First-principles data

- alpha-quartz SiO₂ [P3₂21, trigonal], defect pair of an aluminum atom occupying a silicon lattice site and a germanium atom occupying a silicon lattice site (Al_Si–Ge_Si), charge 0, spin 1/2, about C1 symmetry: HSE06 (remark: HSE06, which gave the structure, may spread the hole too far) net spin on all the Al atoms -0.01 electrons, net spin on all the Ge atoms -0.01 electrons, net spin on all the O atoms 1.02 electrons, net spin on all the Si atoms 0.00 electrons
- alpha-Al₂O₃ [R3̄c, rhombohedral], germanium atom occupying an aluminum lattice site (Ge_Al), charge -2, spin 1/2, about C3 symmetry: PBEsol on HSE06 geometries (remark: this charge is never the stable one) net spin on all the Al atoms 0.09 electrons, net spin on all the Ge atoms 0.52 electrons, net spin on all the O atoms 0.39 electrons
- sinoite (Si₂N₂O), aluminum atom occupying a silicon lattice site (Al_Si), charge 0, spin 1/2, about C1 symmetry: r²SCAN on HSE06 geometries net spin on all the Al atoms -0.01 electrons, net spin on all the N atoms 0.92 electrons, net spin on all the O atoms 0.10 electrons, net spin on all the Si atoms -0.01 electrons
- diamond cubic Si, defect pair of a substitutional aluminum atom and oxygen at an interstitial site (Al_Si–Oᵢ), charge 0, spin 1/2, about Cs symmetry: PBEsol on HSE06 geometries (remark: this charge is never the stable one; probably depends on the cell's size; sensitive to the k-mesh) net spin on all the Al atoms 0.07 electrons, net spin on all the O atoms 0.01 electrons, net spin on all the Si atoms 0.92 electrons
- wurtzite AlN, oxygen atom occupying a nitrogen lattice site (O_N), charge 0, spin 1/2, about Cs symmetry: r²SCAN on HSE06 geometries (remark: this charge is never the stable one) net spin on all the Al atoms 0.58 electrons, net spin on all the N atoms 0.31 electrons, net spin on all the O atoms 0.10 electrons
- monoclinic HfO₂, defect pair of an aluminum atom occupying a hafnium lattice site and an oxygen monovacancy (Al_Hf–V_O), charge 0, spin 1/2, on the O site with 3 Hf at a mean 2.08 Å, about C1 symmetry: DD-PBE0 on HSE06 geometries net spin on all the Al atoms 0.07 electrons, net spin on all the Hf atoms 0.58 electrons, net spin on all the O atoms 0.35 electrons
- wurtzite GaN [P63mc], Al on Ga's site next to interstitial N, charge +1, spin 1, about Cs symmetry: PBEsol on HSE06 geometries net spin on all the Al atoms 0.04 electrons, net spin on all the Ga atoms 0.15 electrons, net spin on all the N atoms 1.80 electrons
- HfZrO4 [Pc], Al on Zr's site, polar orthorhombic phase, Hf and Zr in alternate (001) planes, charge 0, spin 1/2, about C1 symmetry: r²SCAN on HSE06 geometries (remark: a lower, rearranged state exists) net spin on all the Al atoms -0.01 electrons, net spin on all the Hf atoms -0.01 electrons, net spin on all the O atoms 1.03 electrons, net spin on all the Zr atoms -0.01 electrons
- rutile SnO₂ [P4₂/mnm, tetragonal], aluminum atom occupying a tin lattice site (Al_Sn), charge 0, spin 1/2, about C2v symmetry: r²SCAN on HSE06 geometries net spin on all the Al atoms -0.01 electrons, net spin on all the O atoms 1.03 electrons, net spin on all the Sn atoms -0.02 electrons
- bixbyite In2O3 [Ia-3], Al on In's site, charge +1, spin 1/2, on the In site with 6 O at a mean 2.19 Å, about C2 symmetry: r²SCAN on HSE06 geometries net spin on all the Al atoms -0.01 electrons, net spin on all the In atoms -0.01 electrons, net spin on all the O atoms 1.03 electrons
- monoclinic ZrO₂, aluminum atom occupying a zirconium lattice site (Al_Zr), charge +1, spin 1, about C1 symmetry: HSE06 (remark: a lower, rearranged state exists) net spin on all the Al atoms -0.01 electrons, net spin on all the O atoms 2.07 electrons, net spin on all the Zr atoms -0.06 electrons